1. alpha-calcium fluoride, interstitial tin (Sn_i) diffusion, path: the lowest for long-range travel, charge +2: HSE06 (remark: depends on the cell's size; not checked against measurements) migration barrier 2.61 eV
2. diffusion of the interstitial H along the Σ5 (210)[001] symmetric tilt grain boundary in CsCl-type RuAl: r²SCAN (remark: not checked against measurements) E_m along [001] 0.28 eV, E_m along [1-20] 0.70 eV, lowest-direction migration energy relative to bulk 0.08 eV, migration barrier in the easiest direction minus the bulk's, plus the segregation energy -0.32 eV
3. Ta2AlC (P63/mmc), interstitial silicon (Si_i) diffusion: HSE06 on r2SCAN geometries (remark: not checked against measurements; a hybrid on so coarse a k-mesh is unreliable in a metal) E_m in the (001) plane 0.43 eV
4. diffusion of the pair of substitutional Cu and a vacancy on Ti sites along the Σ5 (210)[001] symmetric tilt grain boundary in rock-salt TiN: PBEsol (remark: not checked against measurements) E_m along [001] 3.10 eV